Calculated properties

At the r²SCAN+rVV10 level, PbHo₃Te₂ in Immm, No. 71 shows a shear modulus of 39 GPa and a Young's modulus of 98 GPa.

According to r2SCAN, Zr2CdN in P63/mmc has a shear modulus of 77 GPa and a Young's modulus of 193 GPa.

According to r2SCAN, SrB2O4 in Pbcn has a shear modulus of 39 GPa and a Young's modulus of 100 GPa.

According to r²SCAN+U, Ni(BF₄)F in C2/c, No. 15 has a shear modulus of 23 GPa and a Young's modulus of 57 GPa.

According to r2SCAN, La₃ZnSi₃ in Cmcm, No. 63 has a shear modulus of 32 GPa and a Young's modulus of 82 GPa.

At the r2SCAN level, Ca₃Ga₃Al in Imm2, No. 44 shows a shear modulus of 25 GPa and a Young's modulus of 60 GPa.

At the r²SCAN+rVV10 level, strontium thioaluminate in Cccm, No. 66 shows a shear modulus of 27 GPa and a Young's modulus of 67 GPa.

At the r2SCAN level, Rb5Sb2P2 in C2/m shows a shear modulus of 8 GPa and a Young's modulus of 21 GPa.

According to r2SCAN, BiNbO4 in Pnna has a shear modulus of 35 GPa and a Young's modulus of 92 GPa.

At the r2SCAN level, ZnMo₈O₁₀ in I4₁md, No. 109 shows a shear modulus of 94 GPa and a Young's modulus of 248 GPa.

According to r2SCAN, Rb₃InSb₂ in Ibam, No. 72 has a shear modulus of 7 GPa and a Young's modulus of 18 GPa.

According to r²SCAN+D4, anti-CdI2-type Ti2O in P-3m1 has a shear modulus of 122 GPa and a Young's modulus of 305 GPa.

According to r2SCAN, Fe₈Zn in I4/mmm, No. 139 has a shear modulus of 55 GPa and a Young's modulus of 149 GPa.

At the r²SCAN+rVV10 level, MgZnS₂ in P4̄m2, No. 115 shows a shear modulus of 26 GPa and a Young's modulus of 69 GPa.

At the r²SCAN+rVV10 level, Sr₃Ge₂P₄ in P2₁/c, No. 14 shows a shear modulus of 38 GPa and a Young's modulus of 92 GPa.

According to r²SCAN+rVV10, CuCd₂GaSe₂S₂ in Cm, No. 8 has a shear modulus of 14 GPa and a Young's modulus of 39 GPa.